Computed values

Formula  Symmetry  Method  Result
cubic Cl6Fr2Mo  Fm-3m, no. 225  r²SCAN+U+rVV10  nearest neighbours (Mo–Cl) 2.40 Å; nearest neighbours (Fr–Cl) 3.66 Å
monoclinic PaSc2Se6Tl2  C2/m, no. 12  r²SCAN+rVV10  nearest neighbours (Sc–Se) 2.73 Å; nearest neighbours (Pa–Se) 2.84 Å; nearest neighbours (Tl–Se) 3.25 Å
orthorhombic NaO4SiSm  Pnma, no. 62  r²SCAN  nearest neighbours (Si–O) 1.61 Å; nearest neighbours (Sm–O) 2.28 Å; nearest neighbours (Na–O) 2.37 Å
orthorhombic Pd3Se  Immm, no. 71  r²SCAN  nearest neighbours (Pd–Se) 2.54 Å
cubic AuCaPdSr  F-43m, no. 216  r²SCAN  nearest neighbours (Ca–Pd) 3.17 Å; nearest neighbours (Sr–Au) 3.17 Å; nearest neighbours (Sr–Pd) 3.17 Å
monoclinic GaIn2  C2/m, no. 12  r²SCAN  nearest neighbours (In–In) 3.05 Å; nearest neighbours (In–Ga) 3.08 Å
monoclinic NS2Ti6  C2/m, no. 12  r²SCAN  nearest neighbours (Ti–N) 2.07 Å; nearest neighbours (Ti–S) 2.45 Å
Na2CuRhCl6  R3  r²SCAN  nearest neighbours (Rh–Cl) 2.38 Å; nearest neighbours (Cu–Cl) 2.45 Å; nearest neighbours (Na–Cl) 2.74 Å
monoclinic Al9Ba2Ir3  C2/c, no. 15  r²SCAN  nearest neighbours (Ir–Al) 2.58 Å; nearest neighbours (Al–Al) 2.61 Å; nearest neighbours (Ba–Al) 3.14 Å
Sr2Pd6AsTe  Pmmn  r²SCAN  nearest neighbours (Pd–As) 2.43 Å; nearest neighbours (Pd–Te) 2.59 Å; nearest neighbours (Sr–Pd) 3.14 Å
orthorhombic RuTa  Cmmm, no. 65  r²SCAN  nearest neighbours (Ta–Ru) 2.70 Å
rhombohedral La3Pt2  R-3m, no. 166  r²SCAN+rVV10  nearest neighbours (La–Pt) 2.89 Å
Ba3GeCl2  Immm  r²SCAN+rVV10  nearest neighbours (Ba–Ge) 3.24 Å; nearest neighbours (Ba–Cl) 3.26 Å
monoclinic CoHfSi2Zr  C2/m, no. 12  r²SCAN  nearest neighbours (Co–Si) 2.25 Å; nearest neighbours (Hf–Si) 2.68 Å; nearest neighbours (Zr–Si) 2.73 Å
monoclinic P3Ra  C2/m, no. 12  r²SCAN+rVV10  nearest neighbours (P–P) 2.19 Å; nearest neighbours (Ra–P) 3.31 Å
monoclinic NpO6V2  C2/m, no. 12  r²SCAN+U  nearest neighbours (V–O) 1.85 Å; nearest neighbours (Np–O) 2.25 Å